[harmonic transition-state theory on r2SCAN+rVV10//rev-vdW-DF2] dissociation of adsorbed CHCHC into adsorbed CHC and adsorbed CH on the Ru/Si-terminated (110) surface of CsCl-type RuSi (remark: the same calculation in rev-vdW-DF2 missed its lab check on barriers): log10 k_fwd (s⁻¹) at 200 °C = -1.7, log10 k_fwd (s⁻¹) at 300 °C = 1.0, log10 k_fwd (s⁻¹) at 400 °C = 2.9, common logarithm of the rate constant of the back reaction in s⁻¹ per site, at 300 °C and unit coverages = 7.6
[harmonic transition-state theory on optB88-vdW//rev-vdW-DF2] bond scission in Mo(NH3)F* to give MoF* and NH3* on a β-Mo2N(001) slab terminated by Mo and N atoms (remark: the same calculation in rev-vdW-DF2 missed its lab check on barriers): log10 k_fwd (s⁻¹) at 200 °C = 9.9, log10 k_fwd (s⁻¹) at 300 °C = 10.3, log10 k_fwd (s⁻¹) at 400 °C = 10.7
[harmonic transition-state theory on optB88-vdW//rev-vdW-DF2] reaction Ir(acac)(CO)2* → Ir(acac)(CO)* + CO* on Al/Ir-terminated IrAl(110), acac: acetylacetonate (remark: the same calculation in rev-vdW-DF2 missed its lab check on barriers): log10 k_fwd (s⁻¹) at 200 °C = 7.9, log10 k_fwd (s⁻¹) at 300 °C = 8.8, log10 k_fwd (s⁻¹) at 400 °C = 9.5, common logarithm of the rate constant of the back reaction in s⁻¹ per site, at 300 °C and unit coverages = 5.4, log10 of the reactive sticking coefficient at 300 °C = 0.0
[harmonic transition-state theory on RPBE//rev-vdW-DF2] elementary step NH2* + * → NH* + H* on Cu(111): log10 k_fwd (s⁻¹) at 200 °C = -1.9, log10 k_fwd (s⁻¹) at 300 °C = 0.7, log10 k_fwd (s⁻¹) at 400 °C = 2.6, common logarithm of the rate constant of the back reaction in s⁻¹ per site, at 300 °C and unit coverages = 4.5
[harmonic transition-state theory on optB88-vdW//rev-vdW-DF2] HF* → F* + H* on Co(0001) (remark: the same calculation in rev-vdW-DF2 missed its lab check on barriers): log10 k_fwd (s⁻¹) at 200 °C = 7.9, log10 k_fwd (s⁻¹) at 300 °C = 8.5, log10 k_fwd (s⁻¹) at 400 °C = 8.9, common logarithm of the rate constant of the back reaction in s⁻¹ per site, at 300 °C and unit coverages = 2.3, log10 of the reactive sticking coefficient at 300 °C = -3.4
[harmonic transition-state theory on r2SCAN+rVV10//rev-vdW-DF2] reaction TiCpCl2* + AlH3Cl* → TiHCpCl2* + AlH2Cl* on Al-terminated Al3Ti(110) (remark: the same calculation in rev-vdW-DF2 missed its lab check on barriers; may include the slab's own magnetism; only an estimate, as no saddle converged): log10 of the forward rate coefficient in s⁻¹ per surface site at 200 °C, for unit coverages of the reactants = 8.1, log10 of the forward rate coefficient in s⁻¹ per surface site at 300 °C, for unit coverages of the reactants = 9.0, log10 of the forward rate coefficient in s⁻¹ per surface site at 400 °C, for unit coverages of the reactants = 9.6, common logarithm of the rate constant of the back reaction in s⁻¹ per site, at 300 °C and unit coverages = 7.5
[harmonic transition-state theory on optB88-vdW//rev-vdW-DF2] the reaction Ni(CH2CHCH2)(Cp)* + H* → Ni(CH2CHCH2)* + CpH* on Si-terminated NiSi2(111) (remark: the same calculation in rev-vdW-DF2 missed its lab check on barriers; the path may rise further; only an estimate, as no saddle converged): log10 of the forward rate coefficient in s⁻¹ per surface site at 200 °C, for unit coverages of the reactants = 4.6, log10 of the forward rate coefficient in s⁻¹ per surface site at 300 °C, for unit coverages of the reactants = 6.2, log10 of the forward rate coefficient in s⁻¹ per surface site at 400 °C, for unit coverages of the reactants = 7.4, common logarithm of the rate constant of the back reaction in s⁻¹ per site, at 300 °C and unit coverages = -5.0
[harmonic transition-state theory on r2SCAN+rVV10//rev-vdW-DF2] reaction cyclo[CCHCHCHCH]* → cyclo[CCCHCHCH]* + H* on Al/Sc-terminated Al3Sc(111) precovered with 13.8 Al per nm², surface cell area 1.16 nm² (remark: the same calculation in rev-vdW-DF2 missed its lab check on clean surfaces' barriers): log10 k_fwd (s⁻¹) at 200 °C = 3.9, log10 k_fwd (s⁻¹) at 300 °C = 5.6, log10 k_fwd (s⁻¹) at 400 °C = 6.7